Simulation summary

amorphous SiO₂ slab carrying 4.1 F atoms per nm² of surface, etch step (*O)SiF3 + HCl(g) → *OH + SiClF3(g) (HCl breaking the last Si-O back bond; once the site has reacted with 1 HF), Si center with bond distances of 1.56, 1.57 and 1.57 Å to F and 1.61 Å to O before reaction, 1.61 Å bond cleaved, 1.45 nm² simulation cell | r2SCAN+rVV10 (remark: this method missed its lab check on barriers; one patch of a glass that a learned potential made; one site of one small amorphous model; the surface is metastable, as it has a lower form) | activation barrier (from the adsorbed state) 1.27 eV | transition-state energy (relative to the separated reactants) 1.08 eV | reverse barrier (from the adsorbed products) 1.16 eV
otherwise H-passivated Si(110) surface, reaction CH3* + H* → CH4(g) (recombinative desorption) at two bonded surface atoms (Ge-CH3 and Ge-H), 1.25 nm² slab cell | r2SCAN+rVV10 (remark: this method missed its lab check on barriers) | activation barrier (from the start of the path) 2.61 eV | reverse barrier (from the adsorbed products) 1.66 eV
Cl-terminated Ge(001)-(2×1), reaction SiH4(g) + Cl* → H* + SiH3Cl(g) (exchange with a surface group; the two bonds swap partners) at a surface Ge atom, 2.56 nm² slab cell | r2SCAN+rVV10 (remark: not checked against measurements) | activation barrier (from the adsorbed state) 1.23 eV | transition-state energy (relative to the separated reactants) 1.11 eV | reverse barrier (from the adsorbed products) 1.49 eV | overall barrier (largest rise from any state to a later one, desorption included) 1.23 eV
H-terminated Si(001)-(2×1) with one Sb atom in the nearest equivalent surface site not bonded to the reaction site, reaction H* + H* → H2(g) (recombinative desorption) at neighbouring atoms of two dimers in one row (Si-H and Si-H), hydrogen-free antimony atom, 2.36 nm² lateral cell | rev-vdW-DF2//r2SCAN+rVV10 (remark: r2SCAN+rVV10 missed its lab check on barriers) | activation barrier 2.09 eV | reverse barrier (from the adsorbed products) -0.07 eV | overall barrier (largest rise from any state to a later one, desorption included) 2.24 eV
2×1-reconstructed Si(001), otherwise Cl-terminated, reaction GeH3CH3(g) → GeH2CH3* + H* (dissociative adsorption) at the two atoms of one dimer (bare Si and bare Si), 2.36 nm² slab cell | rev-vdW-DF2//r2SCAN+rVV10 (remark: r2SCAN+rVV10 missed its lab check on barriers) | activation barrier (from the adsorbed state) 0.29 eV | transition-state energy (relative to the separated reactants) -0.50 eV | reverse barrier 1.93 eV
β-Si₃N₄(0001) with mixed OH/NH termination (6.0 and 6.0 groups per nm², respectively), reaction O-H* + HfCp2Me2 → O-Hf(C5H5)Me2* + CpH (HfCp2Me2 = bis(cyclopentadienyl)dimethylhafnium), lateral cell area: 1.50 nm² | ωB97M-V//r2SCAN+rVV10 (remark: r2SCAN+rVV10 missed its lab check on barriers; the slab has a lower form) | activation barrier (from the adsorbed state) 1.84 eV | transition-state energy (relative to the separated reactants) 1.07 eV
otherwise H-covered (0001̄) surface of 4H-SiC, reaction N2(g) → N2* (addition to dangling bonds; one N atom bonds to each site) at two neighbouring top atoms (bare C and bare C), 0.98 nm² slab cell | RPBE//r2SCAN+rVV10 (remark: r2SCAN+rVV10 missed its lab check on barriers; a spin crossing wasn't calculated; its electronic state is in doubt) | activation barrier (from the adsorbed state) 0.76 eV | transition-state energy (relative to the separated reactants) 0.84 eV | reverse barrier (from an intermediate) 0.75 eV | overall barrier (largest rise from any state to a later one) 0.84 eV
amorphous HfO₂ surface with an OH density of 6.7 nm⁻², reaction BuSH → SBu* + H* (by S-H scission; BuSH = butanethiol), lateral cell area: 1.19 nm² | ωB97M-V//r2SCAN+rVV10 (remark: r2SCAN+rVV10 missed its lab check on barriers; one patch of a glass that a learned potential made) | activation barrier (from the adsorbed state) 0.43 eV | transition-state energy (relative to the separated reactants) -0.73 eV
hydroxylated m-ZrO₂(1̄11), bridging OH coverage 4.5 nm⁻², reaction C4H12NOSi* + H2O → C4H13NOSi + OH* at a full inhibitor layer of bis(dimethylamino)dimethylsilane (bound by SiMe2(NMe2)2 + H* → SiC4H12N* + C2H7N; 2.3 per nm²), lateral cell area: 1.33 nm² | rev-vdW-DF2//r2SCAN+rVV10 (remark: r2SCAN+rVV10 missed its lab check on layers' densities and losses; a higher saddle may lie on the way) | activation barrier (from the adsorbed state) 1.41 eV | transition-state energy (relative to the separated reactants) 0.52 eV
a-Si₂N₂O with mixed termination (1.7 NH₂ + 3.4 OH + 3.4 NH per nm²), reaction O-H* + PH3 → O-PH2* + H2, lateral cell area: 1.18 nm² | ωB97M-V//r2SCAN+rVV10 (remark: r2SCAN+rVV10 missed its lab check on barriers; its edge-sharing tetrahedra may be unusually reactive; one patch of a glass that a learned potential made; the slab has a lower form) | activation barrier (from the adsorbed state) 2.87 eV | transition-state energy (relative to the separated reactants) 2.50 eV
clean (110) facet of Mo, reaction [O]* + MoCl5 → Cl* + [O]MoCl4 at a full inhibitor layer of butanoic acid (bound by nPrCOOH → C4H7O* + O* + ½ H2; 3.9 per nm²), lateral cell area: 1.54 nm² | optB88-vdW//r2SCAN+rVV10 (remark: not checked against measurements; the adsorbed precursor is ionized, so this holds only at about one per cell) | activation barrier (from the adsorbed state) 0.84 eV
HfF4(100), ligand transfer F* + AlCl(CH3)2 → Cl* + AlF(CH3)2, which hands Cl to a top Hf atom (originally bonded to 6 F), 1.52 nm² cell | r2SCAN+rVV10 (remark: this method missed its lab check on barriers; a higher saddle may lie on the way; a lower path may exist) | activation barrier (from the adsorbed state) 0.29 eV | transition-state energy (relative to the separated reactants) -1.56 eV | reverse barrier (from the adsorbed products) 0.25 eV | overall barrier (largest rise from any state to a later one, desorption included) 1.87 eV
clean TiN(100) surface, reaction AlMe3 → C3H8Al* + H* (by C-H scission, with the H going to the surface's N; AlMe3 = trimethylaluminium), lateral cell area: 1.16 nm² | r2SCAN+rVV10 (remark: this method missed its lab check on barriers) | activation barrier (from the adsorbed state) 1.50 eV | transition-state energy (relative to the separated reactants) -0.65 eV
clean Si(001)-2×1 at an in-plane strain of +3.0%, reaction As (adatom) + Si (top layer) → As (top layer) + Si (adatom) (an adatom's exchange into the top layer), 2.51 nm² slab cell | RPBE//r2SCAN+rVV10 (remark: not checked against measurements; a bare dimer is flat rather than buckled in some state; a structure isn't fully relaxed; its electronic state is in doubt; on this stretched face a flat dimer may be lower) | activation barrier 1.18 eV | reverse barrier 1.36 eV
clean (0001) facet of Ru, reaction Hhfac → C5HF6O2* + H* (by C-H scission; Hhfac = hexafluoroacetylacetone (enol)), lateral cell area: 1.01 nm² | r2SCAN+rVV10 (remark: this method missed its lab check on barriers) | activation barrier (from the adsorbed state) 0.77 eV | transition-state energy (relative to the separated reactants) -2.05 eV
clean (111) facet of Cu, reaction BuCHCH2 → C6H11* + H* (by C-H scission; BuCHCH2 = 1-hexene), lateral cell area: 0.88 nm² | r2SCAN+rVV10 (remark: this method missed its lab check on barriers) | activation barrier (from the adsorbed state) 0.90 eV | transition-state energy (relative to the separated reactants) -0.05 eV
bare W(110), reaction C2H3O2* + NH3 → AcOH + NH2* at a full inhibitor layer of acetic acid (bound by AcOH → C2H3O2* + ½ H2; 7.4 per nm²), 1.48 nm² cell | rev-vdW-DF2//r2SCAN+rVV10 (remark: r2SCAN+rVV10 missed its lab check on layers' densities and losses) | activation barrier (from the adsorbed state) 1.66 eV | transition-state energy (relative to the separated reactants) 1.50 eV | reaction energy (from the separated reactants to the adsorbed products) 1.20 eV | reaction energy (from the separated reactants to the separated products) 1.71 eV | reaction energy (from the separated reactants to the separated products, with the surface annealed) 0.95 eV | desorption energy of the gaseous product 0.51 eV
amorphous Al₂O₃ surface with an OH density of 7.2 nm⁻², reaction O-H* + GeH4 → O-GeH3* + H2, lateral cell area: 1.11 nm² | rev-vdW-DF2//r2SCAN+rVV10 (remark: r2SCAN+rVV10 missed its lab check on barriers; a higher saddle may lie on the way; a lower path may exist; includes a surface proton's move; one patch of a glass that a learned potential made; other bonds change too; the slab has a lower form) | activation barrier (from the adsorbed state) 1.63 eV
(101̄4) surface of NiCl₂, ligand transfer Cl* + CF3COOH → CF3COO* + HCl, which hands CF3COO to a top Ni atom (originally bonded to 5 Cl), lateral cell area of 1.44 nm² | RPBE//r2SCAN+rVV10 (remark: r2SCAN+rVV10 missed its lab check on barriers; a lower path may exist) | activation barrier (from the adsorbed state) 1.20 eV | transition-state energy (relative to the separated reactants) 0.99 eV | reverse barrier (from the adsorbed products) 0.08 eV | overall barrier (largest rise from any state to a later one, desorption included) 1.20 eV
hydrogenated amorphous silicon carbonitride (SiCN:H) with 21% H (modelled as Si46N32C26H28), reaction Si-N + NH3 → Si-NH2 + H-N of one molecule with one Si-N bond, mean over 3 typical bonds | PBE0-D3(BJ) on r2SCAN+rVV10 geometries (remark: barely checked against measurements; the glass is a bond-switching model; this glass's gap and easiest reactions may be those of defects; probably about 0.2 eV too low, to judge by coupled cluster on molecules; many such bonds gave no path; at some sites the attacked bond doesn't fully break; at some sites the search may have missed a lower form; at some sites a higher saddle may lie on the way; at some sites it includes the molecule's move from another atom, where it may react more easily) | activation barrier (from the molecule's lowest state beside the bond) 2.04 eV
clean Ge-terminated Si(001)-(2×1), reaction Sb (second layer) + Ge (top layer) → Sb (top layer) + Ge (second layer) (direct exchange between the top two layers; the two bonded atoms swap places directly, with no adatom or vacancy to help), 2.36 nm² slab cell | rev-vdW-DF2//r2SCAN+rVV10 (remark: not checked against measurements; its electronic state is in doubt) | activation barrier 0.82 eV | reverse barrier 1.34 eV | overall barrier (largest rise from any state to a later one) 0.90 eV
amorphous TiO₂ surface with an OH density of 4.1 nm⁻², reaction HfCp(OMe)3 → Hf(C5H5)(OMe)2* + OMe* (HfCp(OMe)3 = (cyclopentadienyl)trimethoxohafnium), lateral cell area: 1.46 nm² | rev-vdW-DF2//r2SCAN+rVV10 (remark: r2SCAN+rVV10 missed its lab check on barriers; one patch of a glass that a learned potential made; the saddle may be that of another motion) | activation barrier (from the adsorbed state) 0.55 eV | transition-state energy (relative to the separated reactants) -1.31 eV
hydroxylated β-Ga₂O₃(010) surface (5.8 terminal OH nm⁻², 5.8 bridging OH nm⁻²), reaction O-H* + Hf(NMe2)4 → O-Hf(NMe2)3* + HNMe2 (first ligand exchange), 1.37 nm² slab cell | RPBE//r2SCAN+rVV10 (remark: r2SCAN+rVV10 missed its lab check on barriers; a barrierless path may exist; a lower path may exist; other bonds change too) | activation barrier (from the start of the path) 0.21 eV | transition-state energy (relative to the separated reactants) 1.06 eV | reverse barrier (from the adsorbed products) 0.90 eV | overall barrier (largest rise from any state to a later one, desorption included) 1.06 eV
H₁₂Si₁₀₈ model of a-Si:H with 10% H, reaction Si-Si + NH3 → Si-NH2 + H-Si of one molecule with one Si-Si bond, at one 2.45 Å bond picked for a low product, with the attacked Si bonded to 1 H and 3 Si, and the leaving Si to 4 Si at angles of 109°, 119° and 122° to the bond | r2SCAN on r2SCAN+rVV10 geometries (remark: barely checked against measurements; a learned potential made the glass; other bonds change too; probably about 0.2 eV too low, to judge by coupled cluster on molecules; the highest of 2 saddles; includes the molecule's move from another atom, where it may react more easily) | activation barrier (from the molecule's lowest state beside the bond) 1.83 eV